Computed values

| Crystal | Space group | Case | Functional | Volumetric strain at a tensile strain of 15% [%] | Volumetric strain at a tensile strain of 17.5% [%] | Volumetric strain at a tensile strain of 20% [%] | Volumetric strain at a tensile strain of 22.5% [%] |
|---|---|---|---|---|---|---|---|
| Ge | P63/mmc, #194 | hexagonal-diamond structure, in tension along [0001], other stresses relaxed | r2SCAN | 12.8 | 15.0 | 17.1 | 19.6 |